1. Mg2Mo3O8 [P63mc], temperature: 300: r2SCAN+U lattice thermal conductivity along the most conductive direction at 300 K (BTE, r2SCAN+U) 22.03 W m-1 K-1, r2SCAN+U BTE mean phonon thermal conductivity at 300 K neglecting phonon-isotope scattering 19.63 W m-1 K-1, four-phonon contribution to the total scattering rate of heat-carrying phonons at 300 K (BTE, r2SCAN+U) 1.7 %, r2SCAN+U BTE phonon MFP at 50% thermal conductivity accumulation at 300 K 75.0 nm, r2SCAN+U phonon thermal conductivity in the a direction at 300 K from Boltzmann transport theory 22.03 W m-1 K-1, r2SCAN+U phonon thermal conductivity in the b direction at 300 K from the Boltzmann transport equation 22.03 W m-1 K-1
2. Hf₂O₉V₂ [No. 64], temperature: 300: r2SCAN+U lattice thermal conductivity along the most conductive direction at 300 K (BTE, r2SCAN+U) 3.73 W m-1 K-1, r2SCAN+U BTE mean phonon thermal conductivity at 300 K neglecting phonon-isotope scattering 3.24 W m-1 K-1, four-phonon contribution to the total scattering rate of heat-carrying phonons at 300 K (BTE, r2SCAN+U) 14.8 %, r2SCAN+U BTE phonon MFP at 50% thermal conductivity accumulation at 300 K 17.5 nm, r2SCAN+U phonon thermal conductivity in the a direction at 300 K from Boltzmann transport theory 3.73 W m-1 K-1, r2SCAN+U phonon thermal conductivity in the b direction at 300 K from the Boltzmann transport equation 3.20 W m-1 K-1
3. Mg₄NiO₅ [No. 166], temperature: 300: r2SCAN+U (remark: without scattering by spins) lattice thermal conductivity along the most conductive direction at 300 K (BTE, r2SCAN+U) 28.14 W m-1 K-1, r2SCAN+U BTE mean phonon thermal conductivity at 300 K neglecting phonon-isotope scattering 25.89 W m-1 K-1, r2SCAN+U phonon thermal conductivity in the a direction at 300 K from Boltzmann transport theory 28.14 W m-1 K-1, r2SCAN+U phonon thermal conductivity in the b direction at 300 K from the Boltzmann transport equation 28.14 W m-1 K-1, r²SCAN+U Boltzmann transport lattice thermal conductivity κ_lat along [001] at 300 K 15.62 W m-1 K-1
4. Cu₃K₅O₄ [No. 2], temperature: 300: r2SCAN+U lattice thermal conductivity along the most conductive direction at 300 K (BTE, r2SCAN+U) 1.36 W m-1 K-1, r2SCAN+U BTE mean phonon thermal conductivity at 300 K neglecting phonon-isotope scattering 1.01 W m-1 K-1, four-phonon contribution to the total scattering rate of heat-carrying phonons at 300 K (BTE, r2SCAN+U) 15.0 %, r2SCAN+U BTE phonon MFP at 50% thermal conductivity accumulation at 300 K 9.9 nm, r2SCAN+U phonon thermal conductivity in the a direction at 300 K from Boltzmann transport theory 1.31 W m-1 K-1, r2SCAN+U phonon thermal conductivity in the b direction at 300 K from the Boltzmann transport equation 0.97 W m-1 K-1
5. LaTiAsO6 [P6322], temperature: 300: r2SCAN+U lattice thermal conductivity along the most conductive direction at 300 K (BTE, r2SCAN+U) 8.00 W m-1 K-1, r2SCAN+U BTE mean phonon thermal conductivity at 300 K neglecting phonon-isotope scattering 7.83 W m-1 K-1, four-phonon contribution to the total scattering rate of heat-carrying phonons at 300 K (BTE, r2SCAN+U) 3.4 %, r2SCAN+U BTE phonon MFP at 50% thermal conductivity accumulation at 300 K 29.0 nm, r2SCAN+U phonon thermal conductivity in the a direction at 300 K from Boltzmann transport theory 8.00 W m-1 K-1, r2SCAN+U phonon thermal conductivity in the b direction at 300 K from the Boltzmann transport equation 8.00 W m-1 K-1
6. NbO₅V [No. 85], temperature: 300: r2SCAN+U lattice thermal conductivity along the most conductive direction at 300 K (BTE, r2SCAN+U) 5.47 W m-1 K-1, r2SCAN+U BTE mean phonon thermal conductivity at 300 K neglecting phonon-isotope scattering 4.68 W m-1 K-1, four-phonon contribution to the total scattering rate of heat-carrying phonons at 300 K (BTE, r2SCAN+U) 12.2 %, r2SCAN+U BTE phonon MFP at 50% thermal conductivity accumulation at 300 K 15.6 nm, r2SCAN+U phonon thermal conductivity in the a direction at 300 K from Boltzmann transport theory 5.47 W m-1 K-1, r2SCAN+U phonon thermal conductivity in the b direction at 300 K from the Boltzmann transport equation 5.47 W m-1 K-1
7. CuO₅Pd₄ [No. 15], temperature: 300: r2SCAN+U (remark: without scattering by spins) lattice thermal conductivity along the most conductive direction at 300 K (BTE, r2SCAN+U) 57.64 W m-1 K-1, r2SCAN+U BTE mean phonon thermal conductivity at 300 K neglecting phonon-isotope scattering 58.69 W m-1 K-1, r2SCAN+U phonon thermal conductivity in the a direction at 300 K from Boltzmann transport theory 49.95 W m-1 K-1, r2SCAN+U phonon thermal conductivity in the b direction at 300 K from the Boltzmann transport equation 54.93 W m-1 K-1, r²SCAN+U Boltzmann transport lattice thermal conductivity κ_lat along [001] at 300 K 57.48 W m-1 K-1
8. GeNiO₃ [No. 148], temperature: 300: r2SCAN+U+rVV10 (remark: without scattering by spins) lattice thermal conductivity along the most conductive direction at 300 K (BTE, r2SCAN+U) 20.63 W m-1 K-1, r2SCAN+U BTE mean phonon thermal conductivity at 300 K neglecting phonon-isotope scattering 20.31 W m-1 K-1, r2SCAN+U phonon thermal conductivity in the a direction at 300 K from Boltzmann transport theory 20.63 W m-1 K-1, r2SCAN+U phonon thermal conductivity in the b direction at 300 K from the Boltzmann transport equation 20.63 W m-1 K-1, r²SCAN+U Boltzmann transport lattice thermal conductivity κ_lat along [001] at 300 K 18.16 W m-1 K-1
9. BaCu2O4 [Fmmm], temperature: 300: r2SCAN+U lattice thermal conductivity along the most conductive direction at 300 K (BTE, r2SCAN+U) 31.14 W m-1 K-1, r2SCAN+U BTE mean phonon thermal conductivity at 300 K neglecting phonon-isotope scattering 13.96 W m-1 K-1, four-phonon contribution to the total scattering rate of heat-carrying phonons at 300 K (BTE, r2SCAN+U) 11.2 %, r2SCAN+U BTE phonon MFP at 50% thermal conductivity accumulation at 300 K 17.7 nm, r2SCAN+U phonon thermal conductivity in the a direction at 300 K from Boltzmann transport theory 5.97 W m-1 K-1, r2SCAN+U phonon thermal conductivity in the b direction at 300 K from the Boltzmann transport equation 31.14 W m-1 K-1
10. Cu3HfTa3O11 [Cc], temperature: 300: r2SCAN+U lattice thermal conductivity along the most conductive direction at 300 K (BTE, r2SCAN+U) 1.77 W m-1 K-1, r2SCAN+U BTE mean phonon thermal conductivity at 300 K neglecting phonon-isotope scattering 1.54 W m-1 K-1, four-phonon contribution to the total scattering rate of heat-carrying phonons at 300 K (BTE, r2SCAN+U) 21.3 %, r2SCAN+U BTE phonon MFP at 50% thermal conductivity accumulation at 300 K 2.1 nm, r2SCAN+U phonon thermal conductivity in the a direction at 300 K from Boltzmann transport theory 1.31 W m-1 K-1, r2SCAN+U phonon thermal conductivity in the b direction at 300 K from the Boltzmann transport equation 1.52 W m-1 K-1
11. BiNa₂Ni₂O₁₂V₃ [No. 142], temperature: 300: r2SCAN+U (remark: without scattering by spins) lattice thermal conductivity along the most conductive direction at 300 K (BTE, r2SCAN+U) 1.54 W m-1 K-1, r2SCAN+U BTE mean phonon thermal conductivity at 300 K neglecting phonon-isotope scattering 1.50 W m-1 K-1, r2SCAN+U phonon thermal conductivity in the a direction at 300 K from Boltzmann transport theory 1.54 W m-1 K-1, r2SCAN+U phonon thermal conductivity in the b direction at 300 K from the Boltzmann transport equation 1.54 W m-1 K-1, r²SCAN+U Boltzmann transport lattice thermal conductivity κ_lat along [001] at 300 K 1.42 W m-1 K-1
12. Mg2FeF6 [P42/mnm], temperature: 300: r2SCAN+U (remark: without scattering by spins) lattice thermal conductivity along the most conductive direction at 300 K (BTE, r2SCAN+U) 11.17 W m-1 K-1, r2SCAN+U BTE mean phonon thermal conductivity at 300 K neglecting phonon-isotope scattering 10.45 W m-1 K-1, r2SCAN+U phonon thermal conductivity in the a direction at 300 K from Boltzmann transport theory 9.94 W m-1 K-1, r2SCAN+U phonon thermal conductivity in the b direction at 300 K from the Boltzmann transport equation 9.94 W m-1 K-1, r²SCAN+U Boltzmann transport lattice thermal conductivity κ_lat along [001] at 300 K 11.17 W m-1 K-1
13. CrGeMoO₆ [No. 102], temperature: 300: r2SCAN+U (remark: without scattering by spins) lattice thermal conductivity along the most conductive direction at 300 K (BTE, r2SCAN+U) 25.75 W m-1 K-1, r2SCAN+U BTE mean phonon thermal conductivity at 300 K neglecting phonon-isotope scattering 25.65 W m-1 K-1, r2SCAN+U phonon thermal conductivity in the a direction at 300 K from Boltzmann transport theory 24.41 W m-1 K-1, r2SCAN+U phonon thermal conductivity in the b direction at 300 K from the Boltzmann transport equation 24.41 W m-1 K-1, r²SCAN+U Boltzmann transport lattice thermal conductivity κ_lat along [001] at 300 K 25.75 W m-1 K-1
14. O₄PtTi [No. 65], temperature: 300: r2SCAN+U lattice thermal conductivity along the most conductive direction at 300 K (BTE, r2SCAN+U) 48.27 W m-1 K-1, r2SCAN+U BTE mean phonon thermal conductivity at 300 K neglecting phonon-isotope scattering 28.73 W m-1 K-1, four-phonon contribution to the total scattering rate of heat-carrying phonons at 300 K (BTE, r2SCAN+U) 6.6 %, r2SCAN+U BTE phonon MFP at 50% thermal conductivity accumulation at 300 K 55.1 nm, r2SCAN+U phonon thermal conductivity in the a direction at 300 K from Boltzmann transport theory 18.33 W m-1 K-1, r2SCAN+U phonon thermal conductivity in the b direction at 300 K from the Boltzmann transport equation 18.91 W m-1 K-1
15. Cu₃Li₃Mg₁₅Ni₁₆O₃₈Ta [No. 146], temperature: 300: r2SCAN+U (remark: without scattering by spins) lattice thermal conductivity along the most conductive direction at 300 K (BTE, r2SCAN+U) 6.40 W m-1 K-1, r2SCAN+U BTE mean phonon thermal conductivity at 300 K neglecting phonon-isotope scattering 5.90 W m-1 K-1, r2SCAN+U phonon thermal conductivity in the a direction at 300 K from Boltzmann transport theory 5.62 W m-1 K-1, r2SCAN+U phonon thermal conductivity in the b direction at 300 K from the Boltzmann transport equation 5.62 W m-1 K-1, r²SCAN+U Boltzmann transport lattice thermal conductivity κ_lat along [001] at 300 K 6.40 W m-1 K-1
16. O₆Pt₂Ti [No. 136], temperature: 300: r2SCAN+U lattice thermal conductivity along the most conductive direction at 300 K (BTE, r2SCAN+U) 36.30 W m-1 K-1, r2SCAN+U BTE mean phonon thermal conductivity at 300 K neglecting phonon-isotope scattering 30.21 W m-1 K-1, four-phonon contribution to the total scattering rate of heat-carrying phonons at 300 K (BTE, r2SCAN+U) 3.6 %, r2SCAN+U BTE phonon MFP at 50% thermal conductivity accumulation at 300 K 85.3 nm, r2SCAN+U phonon thermal conductivity in the a direction at 300 K from Boltzmann transport theory 26.65 W m-1 K-1, r2SCAN+U phonon thermal conductivity in the b direction at 300 K from the Boltzmann transport equation 26.65 W m-1 K-1
17. sodium cuprate(III) [No. 12], temperature: 300: r2SCAN+U lattice thermal conductivity along the most conductive direction at 300 K (BTE, r2SCAN+U) 39.98 W m-1 K-1, r2SCAN+U BTE mean phonon thermal conductivity at 300 K neglecting phonon-isotope scattering 18.70 W m-1 K-1, four-phonon contribution to the total scattering rate of heat-carrying phonons at 300 K (BTE, r2SCAN+U) 13.6 %, r2SCAN+U BTE phonon MFP at 50% thermal conductivity accumulation at 300 K 24.7 nm, r2SCAN+U phonon thermal conductivity in the a direction at 300 K from Boltzmann transport theory 6.28 W m-1 K-1, r2SCAN+U phonon thermal conductivity in the b direction at 300 K from the Boltzmann transport equation 39.98 W m-1 K-1
18. scheelite-type PWO, temperature: 300: r2SCAN+U lattice thermal conductivity along the most conductive direction at 300 K (BTE, r2SCAN+U) 1.51 W m-1 K-1, r2SCAN+U BTE mean phonon thermal conductivity at 300 K neglecting phonon-isotope scattering 1.46 W m-1 K-1, four-phonon contribution to the total scattering rate of heat-carrying phonons at 300 K (BTE, r2SCAN+U) 16.5 %, r2SCAN+U BTE phonon MFP at 50% thermal conductivity accumulation at 300 K 3.8 nm, r2SCAN+U phonon thermal conductivity in the a direction at 300 K from Boltzmann transport theory 1.51 W m-1 K-1, r2SCAN+U phonon thermal conductivity in the b direction at 300 K from the Boltzmann transport equation 1.51 W m-1 K-1
19. Cr₂NiO₆Pt [No. 146], temperature: 300: r2SCAN+U (remark: without scattering by spins) lattice thermal conductivity along the most conductive direction at 300 K (BTE, r2SCAN+U) 28.92 W m-1 K-1, r2SCAN+U BTE mean phonon thermal conductivity at 300 K neglecting phonon-isotope scattering 29.28 W m-1 K-1, r2SCAN+U phonon thermal conductivity in the a direction at 300 K from Boltzmann transport theory 28.92 W m-1 K-1, r2SCAN+U phonon thermal conductivity in the b direction at 300 K from the Boltzmann transport equation 28.92 W m-1 K-1, r²SCAN+U Boltzmann transport lattice thermal conductivity κ_lat along [001] at 300 K 28.91 W m-1 K-1
20. molybdenum tetrafluoride [No. 43], temperature: 300: r2SCAN+U (remark: without scattering by spins) lattice thermal conductivity along the most conductive direction at 300 K (BTE, r2SCAN+U) 2.97 W m-1 K-1, r2SCAN+U BTE mean phonon thermal conductivity at 300 K neglecting phonon-isotope scattering 2.28 W m-1 K-1, r2SCAN+U phonon thermal conductivity in the a direction at 300 K from Boltzmann transport theory 2.37 W m-1 K-1, r2SCAN+U phonon thermal conductivity in the b direction at 300 K from the Boltzmann transport equation 2.97 W m-1 K-1, r²SCAN+U Boltzmann transport lattice thermal conductivity κ_lat along [001] at 300 K 1.47 W m-1 K-1
21. BiGdO₇Ti₂ [No. 4], temperature: 300: r2SCAN+U (remark: without scattering by spins) lattice thermal conductivity along the most conductive direction at 300 K (BTE, r2SCAN+U) 2.10 W m-1 K-1, r2SCAN+U BTE mean phonon thermal conductivity at 300 K neglecting phonon-isotope scattering 1.61 W m-1 K-1, r2SCAN+U phonon thermal conductivity in the a direction at 300 K from Boltzmann transport theory 2.10 W m-1 K-1, r2SCAN+U phonon thermal conductivity in the b direction at 300 K from the Boltzmann transport equation 1.54 W m-1 K-1, r²SCAN+U Boltzmann transport lattice thermal conductivity κ_lat along [001] at 300 K 1.20 W m-1 K-1
22. MgNiO₂ [No. 166], temperature: 300: r2SCAN+U (remark: without scattering by spins) lattice thermal conductivity along the most conductive direction at 300 K (BTE, r2SCAN+U) 27.38 W m-1 K-1, r2SCAN+U BTE mean phonon thermal conductivity at 300 K neglecting phonon-isotope scattering 27.38 W m-1 K-1, r2SCAN+U phonon thermal conductivity in the a direction at 300 K from Boltzmann transport theory 27.38 W m-1 K-1, r2SCAN+U phonon thermal conductivity in the b direction at 300 K from the Boltzmann transport equation 27.38 W m-1 K-1, r²SCAN+U Boltzmann transport lattice thermal conductivity κ_lat along [001] at 300 K 22.68 W m-1 K-1
23. MgNi₃O₈Zn [No. 166], temperature: 300: r2SCAN+U lattice thermal conductivity along the most conductive direction at 300 K (BTE, r2SCAN+U) 24.36 W m-1 K-1, r2SCAN+U BTE mean phonon thermal conductivity at 300 K neglecting phonon-isotope scattering 19.24 W m-1 K-1, four-phonon contribution to the total scattering rate of heat-carrying phonons at 300 K (BTE, r2SCAN+U) 5.3 %, r2SCAN+U BTE phonon MFP at 50% thermal conductivity accumulation at 300 K 53.2 nm, r2SCAN+U phonon thermal conductivity in the a direction at 300 K from Boltzmann transport theory 24.36 W m-1 K-1, r2SCAN+U phonon thermal conductivity in the b direction at 300 K from the Boltzmann transport equation 24.36 W m-1 K-1
24. HfO₄V [No. 29], temperature: 300: r2SCAN+U (remark: without scattering by spins) lattice thermal conductivity along the most conductive direction at 300 K (BTE, r2SCAN+U) 3.33 W m-1 K-1, r2SCAN+U BTE mean phonon thermal conductivity at 300 K neglecting phonon-isotope scattering 2.92 W m-1 K-1, r2SCAN+U phonon thermal conductivity in the a direction at 300 K from Boltzmann transport theory 2.50 W m-1 K-1, r2SCAN+U phonon thermal conductivity in the b direction at 300 K from the Boltzmann transport equation 3.33 W m-1 K-1, r²SCAN+U Boltzmann transport lattice thermal conductivity κ_lat along [001] at 300 K 2.89 W m-1 K-1
25. MnNi₂O₄ [No. 65], temperature: 300: r2SCAN+U (remark: without scattering by spins) lattice thermal conductivity along the most conductive direction at 300 K (BTE, r2SCAN+U) 28.60 W m-1 K-1, r2SCAN+U BTE mean phonon thermal conductivity at 300 K neglecting phonon-isotope scattering 18.68 W m-1 K-1, r2SCAN+U phonon thermal conductivity in the a direction at 300 K from Boltzmann transport theory 12.61 W m-1 K-1, r2SCAN+U phonon thermal conductivity in the b direction at 300 K from the Boltzmann transport equation 13.67 W m-1 K-1, r²SCAN+U Boltzmann transport lattice thermal conductivity κ_lat along [001] at 300 K 28.60 W m-1 K-1
26. MgVO2 [P4/mmm], temperature: 300: r2SCAN+U (remark: without scattering by spins) lattice thermal conductivity along the most conductive direction at 300 K (BTE, r2SCAN+U) 41.00 W m-1 K-1, r2SCAN+U BTE mean phonon thermal conductivity at 300 K neglecting phonon-isotope scattering 35.17 W m-1 K-1, r2SCAN+U phonon thermal conductivity in the a direction at 300 K from Boltzmann transport theory 41.00 W m-1 K-1, r2SCAN+U phonon thermal conductivity in the b direction at 300 K from the Boltzmann transport equation 41.00 W m-1 K-1, r²SCAN+U Boltzmann transport lattice thermal conductivity κ_lat along [001] at 300 K 21.43 W m-1 K-1
27. NiO₇Si₂Ti [No. 1], temperature: 300: r2SCAN+U (remark: without scattering by spins) lattice thermal conductivity along the most conductive direction at 300 K (BTE, r2SCAN+U) 6.29 W m-1 K-1, r2SCAN+U BTE mean phonon thermal conductivity at 300 K neglecting phonon-isotope scattering 5.65 W m-1 K-1, r2SCAN+U phonon thermal conductivity in the a direction at 300 K from Boltzmann transport theory 5.45 W m-1 K-1, r2SCAN+U phonon thermal conductivity in the b direction at 300 K from the Boltzmann transport equation 5.70 W m-1 K-1, r²SCAN+U Boltzmann transport lattice thermal conductivity κ_lat along [001] at 300 K 5.77 W m-1 K-1
28. inverse spinel nickel aluminum oxide [No. 74], temperature: 300: r2SCAN+U (remark: without scattering by spins) lattice thermal conductivity along the most conductive direction at 300 K (BTE, r2SCAN+U) 39.40 W m-1 K-1, r2SCAN+U BTE mean phonon thermal conductivity at 300 K neglecting phonon-isotope scattering 39.37 W m-1 K-1, r2SCAN+U phonon thermal conductivity in the a direction at 300 K from Boltzmann transport theory 39.40 W m-1 K-1, r2SCAN+U phonon thermal conductivity in the b direction at 300 K from the Boltzmann transport equation 38.37 W m-1 K-1, r²SCAN+U Boltzmann transport lattice thermal conductivity κ_lat along [001] at 300 K 37.53 W m-1 K-1
29. nickel dichromate [No. 4], temperature: 300: r2SCAN+U (remark: without scattering by spins) lattice thermal conductivity along the most conductive direction at 300 K (BTE, r2SCAN+U) 2.22 W m-1 K-1, r2SCAN+U BTE mean phonon thermal conductivity at 300 K neglecting phonon-isotope scattering 1.70 W m-1 K-1, r2SCAN+U phonon thermal conductivity in the a direction at 300 K from Boltzmann transport theory 1.95 W m-1 K-1, r2SCAN+U phonon thermal conductivity in the b direction at 300 K from the Boltzmann transport equation 1.38 W m-1 K-1, r²SCAN+U Boltzmann transport lattice thermal conductivity κ_lat along [001] at 300 K 1.96 W m-1 K-1
30. jacobsite (Mn ferrite), temperature: 300, grain: 50: r2SCAN+U (remark: without scattering by spins) lattice thermal conductivity along the most conductive direction at 300 K (BTE, r2SCAN+U) 17.48 W m-1 K-1, r2SCAN+U BTE mean phonon thermal conductivity at 300 K neglecting phonon-isotope scattering 17.54 W m-1 K-1, r2SCAN+U phonon thermal conductivity in the a direction at 300 K from Boltzmann transport theory 17.48 W m-1 K-1, r2SCAN+U phonon thermal conductivity in the b direction at 300 K from the Boltzmann transport equation 17.48 W m-1 K-1, r²SCAN+U Boltzmann transport lattice thermal conductivity κ_lat along [001] at 300 K 17.48 W m-1 K-1
31. spinel magnesium cobaltite, temperature: 300: r2SCAN+U lattice thermal conductivity along the most conductive direction at 300 K (BTE, r2SCAN+U) 68.60 W m-1 K-1, r2SCAN+U BTE mean phonon thermal conductivity at 300 K neglecting phonon-isotope scattering 69.48 W m-1 K-1, four-phonon contribution to the total scattering rate of heat-carrying phonons at 300 K (BTE, r2SCAN+U) 2.1 %, r2SCAN+U BTE phonon MFP at 50% thermal conductivity accumulation at 300 K 216.2 nm, r2SCAN+U phonon thermal conductivity in the a direction at 300 K from Boltzmann transport theory 68.60 W m-1 K-1, r2SCAN+U phonon thermal conductivity in the b direction at 300 K from the Boltzmann transport equation 68.60 W m-1 K-1
32. F₈Mo₂Zn [No. 2], temperature: 300: r2SCAN+U (remark: without scattering by spins) lattice thermal conductivity along the most conductive direction at 300 K (BTE, r2SCAN+U) 3.87 W m-1 K-1, r2SCAN+U BTE mean phonon thermal conductivity at 300 K neglecting phonon-isotope scattering 3.17 W m-1 K-1, r2SCAN+U phonon thermal conductivity in the a direction at 300 K from Boltzmann transport theory 3.68 W m-1 K-1, r2SCAN+U phonon thermal conductivity in the b direction at 300 K from the Boltzmann transport equation 3.23 W m-1 K-1, r²SCAN+U Boltzmann transport lattice thermal conductivity κ_lat along [001] at 300 K 2.51 W m-1 K-1